tetragonal Hf3Ru2Ni in P4/mmm; SOGGA; theoretical band gap 0.00 eV